First-principles data

Q: What does DFT-PBEsol give for Ge23 Mn1 N24 V72 in Fmm2, #42?
A: The magnetic moment is 0.00 μB/atom.

Q: What does DFT-r2SCAN give for Ir1 Zn1 Zr2 in Fm-3m, #225?
A: The formation energy is -0.56 eV/atom.